Computed values

When CeFeCoP2 (I-4m2, tetragonal) is calculated with DFT (PBE), the density of electronic states g(E) within roughly 0.2 eV on either side of the Fermi level is 1.254 states/eV per atom.

When a 2D form of InGaSe2 (Cm, monoclinic) (2 layers thick) is calculated with DFT-LDA (remark: doubtful), the CBM depth below vacuum is 4.81 eV.

We ran PW91+U on MnAlO3 (P-1, triclinic) and found that its largest on-site spin moment is 3.791 Bohr magnetons.

When V(Nb)⁰ in NbSi2 (niobium disilicide) (P3212, trigonal) (27-atom simulation cell, Si-rich chemical potentials) is calculated with DFT (PBE), the E_form is 2.23 eV.